{"compound": "Ni5ZnAl4", "space_group": "P4/mmm, no. 123", "method": "r²SCAN", "shear modulus [GPa]": 74.0, "Young's modulus [GPa]": 195, "Poisson ratio": 0.32, "density [g/cm³]": 6.62, "hydrostatic bulk modulus [GPa]": 176, "universal anisotropy index": 3.1}
{"compound": "Gd2MoO6", "space_group": "I-42m, no. 121", "method": "r²SCAN", "shear modulus [GPa]": 26.7, "Young's modulus [GPa]": 74.8, "Poisson ratio": 0.40, "density [g/cm³]": 6.33, "hydrostatic bulk modulus [GPa]": 125, "universal anisotropy index": 3.3}
{"compound": "WMnP2", "space_group": "P63/mmc, no. 194", "method": "r²SCAN", "remark": "metallic, and in good metals electrons carry most of the heat", "bulk over shear modulus": 1.25, "longitudinal sound speed [km/s]": 5.89, "transverse sound speed [km/s]": 3.67, "mean sound speed [km/s]": 4.04, "Debye temperature [K]": 500, "minimum lattice thermal conductivity [W/(m K)]": 1.3}
{"compound": "Rb3Ac(BO3)2", "space_group": "P-3m1, no. 164", "method": "r²SCAN", "electrons per atom (filled shells, Rb 4p)": 5.9, "band centre from the valence band top (filled shells, Rb 4p) [eV]": -10.11, "electrons per atom (filled shells, Ac 6d)": 1.2, "band centre from the valence band top (filled shells, Ac 6d) [eV]": -3.15, "electrons per atom (filled shells, Ac 5f)": 0.5, "band centre from the valence band top (filled shells, Ac 5f) [eV]": -2.38}